DFT results

SnPb₅S₃Te₃ (No. 156), -2.4% axial strain in the [0001] direction by r²SCAN -> V/N 30 Å3/atom
Li₂RbTlTeSe (No. 6) by HSEsol -> calculated smallest direct gap 2.150 eV